First-principles data

| crystal | symmetry | case | functional | average DOS within approximately ±0.2 eV of the Fermi level [states/eV per atom] |
|---|---|---|---|---|
| W6PtAl | Pm-3 | on the lattice of Nb6PtAl | r2SCAN+SOC | 0.498 |